{"compound": "Hf₄ZrTi₂IrSi₈", "space_group": "Pm, no. 6", "method": "AM05", "remark": "doubtful: it includes the strain energy of another functional's geometry", "enthalpy of mixing ΔH_mix from the Pm end members Hf₄Ti₃IrSi₈ and Hf₄Zr₃IrSi₈ [meV atom⁻¹]": -0.614}